Simulation summary

According to HSE06 band edges on the r2SCAN+rVV10 line-up, an orthorhombic (Pca2_1) HfO2(111) ferroelectric capacitor with Mo-terminated MoN(0001) electrodes at zero bias (6 cation planes thick, NiAs-type MoN strained to fit the film, abrupt single-domain model, polarization counted from cubic fluorite) (remark: this method missed its lab check; the electrode is strained by up to 5.9%) has an electron SBH at the interface on the tail side of the polarization vector of 2.10 eV, a conduction-band offset from the electrode Fermi level (P toward the interface) of 2.00 eV, a hole Schottky barrier height with polarization pointing away from the interface of 4.02 eV and a p-type Schottky barrier with polarisation pointing towards the interface of 4.11 eV. According to spin-polarized r2SCAN+rVV10 on geometries relaxed without spin, a short-circuited metal-ferroelectric-metal capacitor of P4mm BaTiO3(001) with MoO2-terminated SrMoO3(001) as the metal (17 cation planes thick, ending in BaO, cubic perovskite SrMoO3 strained to fit the film, abrupt single-domain model) (remark: the same calculation in HSE06 missed its lab check; carriers spilled into the film in r2SCAN+rVV10, so barriers and fields reflect a pinned band edge, not the interface) has an electron SBH at the interface on the tail side of the polarization vector of 0.14 eV, a conduction-band offset from the electrode Fermi level (P toward the interface) of -0.29 eV, a hole Schottky barrier height with polarization pointing away from the interface of 2.07 eV and a p-type Schottky barrier with polarisation pointing towards the interface of 2.50 eV. At the PBEsol with a finer k-mesh on r2SCAN+rVV10 geometries level, a shorted MFM stack of NiAl(110)/o-ZrO2(001) (Pca21)/NiAl(110) (8 cation planes thick, CsCl-type NiAl strained to fit the film, abrupt single-domain model, polarization counted from cubic fluorite) (remark: the same calculation in HSE06 missed its lab check; the electrode is strained by up to 7.8%; an electrode reconstructed) shows an electron SBH at the interface on the tail side of the polarization vector of 1.22 eV, a conduction-band offset from the electrode Fermi level (P toward the interface) of 0.86 eV, a hole Schottky barrier height with polarization pointing away from the interface of 2.64 eV and a p-type Schottky barrier with polarisation pointing towards the interface of 3.01 eV. At the r2SCAN+rVV10 level, (001)-oriented o-HfO2 (Pca2_1) between two shorted LaNiO3(001) electrodes terminated by LaO planes (8 cation planes thick, cubic perovskite LaNiO3 strained to fit the film, abrupt single-domain model, polarization counted from cubic fluorite) (remark: the same calculation in HSE06 missed its lab check; the electrode is strained by up to 6.6%; an electrode reconstructed) shows an electron SBH at the interface on the tail side of the polarization vector of 3.28 eV, a conduction-band offset from the electrode Fermi level (P toward the interface) of 2.97 eV, a hole Schottky barrier height with polarization pointing away from the interface of 1.64 eV and a p-type Schottky barrier with polarisation pointing towards the interface of 1.95 eV. According to r2SCAN+rVV10, a shorted capacitor of polar (Pca21) ZrO2 (001) between RuAl(110) electrodes (8 cation planes thick, CsCl-type RuAl strained to fit the film, abrupt single-domain model, polarization counted from cubic fluorite) (remark: the same calculation in HSE06 missed its lab check) has an electron SBH at the interface on the tail side of the polarization vector of 1.60 eV, a conduction-band offset from the electrode Fermi level (P toward the interface) of 1.78 eV, a hole Schottky barrier height with polarization pointing away from the interface of 2.81 eV and a p-type Schottky barrier with polarisation pointing towards the interface of 2.63 eV. According to RPBE on r2SCAN+rVV10 geometries, a shorted metal-ferroelectric-metal structure of Pca2_1 Hf0.5Zr0.5O2(001) with Mo(110) as top and bottom electrodes (8 cation planes thick, ordered alloy, bcc Mo strained to fit the film, abrupt single-domain model, polarization counted from cubic fluorite, with Ti in place of all the outermost cations at its top interface, polarized toward the top interface) (remark: the same calculation in HSE06 missed its lab check) has an electron SBH at the interface on the tail side of the polarization vector of 1.57 eV, a conduction-band offset from the electrode Fermi level (P toward the interface) of 1.79 eV, a hole Schottky barrier height with polarization pointing away from the interface of 2.60 eV and a p-type Schottky barrier with polarisation pointing towards the interface of 2.38 eV. At the RPBE on r2SCAN+rVV10 geometries level, a shorted metal-ferroelectric-metal structure of Pca2_1 Hf0.5Zr0.5O2(111) with Ru(0001) as top and bottom electrodes (6 cation planes thick, ordered alloy, hcp Ru strained to fit the film, abrupt single-domain model, polarization counted from cubic fluorite) (remark: the same calculation in HSE06 missed its lab check) shows an electron SBH at the interface on the tail side of the polarization vector of 1.62 eV, a conduction-band offset from the electrode Fermi level (P toward the interface) of 1.81 eV, a hole Schottky barrier height with polarization pointing away from the interface of 2.51 eV and a p-type Schottky barrier with polarisation pointing towards the interface of 2.32 eV. According to LDA on r2SCAN+rVV10 geometries, a tetragonal P4mm BaTiO3(001) slab between two Co-terminated CoAl(001) contacts held at the same potential (16 cation planes thick, ending in TiO2 below and BaO above, CsCl-type CoAl strained to fit the film, abrupt single-domain model, polarized toward the top interface) (remark: the same calculation in HSE06 missed its lab check; carriers spilled into the film in r2SCAN+rVV10, so barriers and fields reflect a pinned band edge, not the interface) has an electron SBH at the interface on the tail side of the polarization vector of 0.37 eV, a conduction-band offset from the electrode Fermi level (P toward the interface) of -0.21 eV, a hole Schottky barrier height with polarization pointing away from the interface of 1.39 eV and a p-type Schottky barrier with polarisation pointing towards the interface of 1.97 eV.